DFT results

Q: What does r2SCAN+rVV10 give for La6BiAs2Se3 in C2/m?
A: The worst-axis resistivity scaling figure of merit ρ0 × λ is 32.7 ×10⁻¹⁶ Ω m².

Task: estimate the r²SCAN result for rhombohedral Rh4Zn3Sn in R-3m, #166.
Answer: worst-axis resistivity scaling figure of merit ρ0 × λ 14.2 ×10⁻¹⁶ Ω m²

Q: What does r²SCAN give for tetragonal YSc2GaO in P4/mmm, #123?
A: The worst-axis resistivity scaling figure of merit ρ0 × λ is 13.4 ×10⁻¹⁶ Ω m².

Task: estimate the r²SCAN result for rhombohedral Y8CAs3S3 in R-3m, #166.
Answer: worst-axis resistivity scaling figure of merit ρ0 × λ 30.0 ×10⁻¹⁶ Ω m²

Q: What does r²SCAN give for rhombohedral Ca2Al7 in R-3m, #166?
A: The worst-axis resistivity scaling figure of merit ρ0 × λ is 19.6 ×10⁻¹⁶ Ω m².

Task: estimate the r²SCAN result for CrCoP2 in Pmc21.
Answer: worst-axis resistivity scaling figure of merit ρ0 × λ 50.8 ×10⁻¹⁶ Ω m²

Q: What does r²SCAN give for monoclinic Y6GaS5 in C2/m, #12?
A: The worst-axis resistivity scaling figure of merit ρ0 × λ is 19.6 ×10⁻¹⁶ Ω m².

Q: What does r²SCAN give for Pd9Ga2Bi in P4/mmm?
A: The worst-axis resistivity scaling figure of merit ρ0 × λ is 17.5 ×10⁻¹⁶ Ω m².

Q: What does r²SCAN give for tetragonal Mg2NiIn2 in I4_1/amd, #141?
A: The worst-axis resistivity scaling figure of merit ρ0 × λ is 10.2 ×10⁻¹⁶ Ω m².

Q: What does r²SCAN give for tetragonal Co4NiIn5 in P4/mmm, #123?
A: The worst-axis resistivity scaling figure of merit ρ0 × λ is 18.3 ×10⁻¹⁶ Ω m².

Q: What does r²SCAN give for tetragonal V5Mo4Pd in P4/mmm, #123?
A: The worst-axis resistivity scaling figure of merit ρ0 × λ is 18.3 ×10⁻¹⁶ Ω m² and the transport spin polarization Pt is -12 %.

Task: estimate the r²SCAN result for tetragonal LaMg4Pt2 in P4_2/mnm, #136.
Answer: worst-axis resistivity scaling figure of merit ρ0 × λ 18.8 ×10⁻¹⁶ Ω m²

Task: estimate the r²SCAN result for hexagonal SrLaPt8B2 in P6/mmm, #191.
Answer: worst-axis resistivity scaling figure of merit ρ0 × λ 32.9 ×10⁻¹⁶ Ω m²

Q: What does r²SCAN give for tetragonal Sm2Ru3Si5 in P4/mnc, #128?
A: The worst-axis resistivity scaling figure of merit ρ0 × λ is 64.0 ×10⁻¹⁶ Ω m².

Task: estimate the r²SCAN result for monoclinic Ca4Rh3 in C2/c, #15.
Answer: worst-axis resistivity scaling figure of merit ρ0 × λ 42.3 ×10⁻¹⁶ Ω m²

Task: estimate the r²SCAN result for hexagonal NbReSi in P-62m, #189.
Answer: worst-axis resistivity scaling figure of merit ρ0 × λ 27.1 ×10⁻¹⁶ Ω m²

Task: estimate the r²SCAN result for monoclinic Pd2Au3Ga2 in C2/m, #12.
Answer: worst-axis resistivity scaling figure of merit ρ0 × λ 16.2 ×10⁻¹⁶ Ω m²

Task: estimate the r²SCAN result for Sr2RhZn4Ga3 in P-4m2.
Answer: worst-axis resistivity scaling figure of merit ρ0 × λ 47.8 ×10⁻¹⁶ Ω m²

Task: estimate the r²SCAN result for Hf2Zr13 in P-1.
Answer: worst-axis resistivity scaling figure of merit ρ0 × λ 24.6 ×10⁻¹⁶ Ω m²

Task: estimate the r²SCAN result for rhombohedral LaFe12B6 in R-3m, #166.
Answer: worst-axis resistivity scaling figure of merit ρ0 × λ 19.1 ×10⁻¹⁶ Ω m² and transport spin polarization Pt 58 %

Q: What does r²SCAN give for rhombohedral Ca2Mg7 in R-3m, #166?
A: The worst-axis resistivity scaling figure of merit ρ0 × λ is 19.6 ×10⁻¹⁶ Ω m².

Q: What does r²SCAN give for tetragonal YGe in I4_1/amd, #141?
A: The worst-axis resistivity scaling figure of merit ρ0 × λ is 31.9 ×10⁻¹⁶ Ω m² and the transport spin polarization Pt is 13 %.

Q: What does r²SCAN give for monoclinic Ti2NbIn2 in C2/m, #12?
A: The worst-axis resistivity scaling figure of merit ρ0 × λ is 31.0 ×10⁻¹⁶ Ω m².

Q: What does r²SCAN give for Ta6Cr5Ru in Immm?
A: The worst-axis resistivity scaling figure of merit ρ0 × λ is 11.2 ×10⁻¹⁶ Ω m² and the transport spin polarization Pt is -27 %.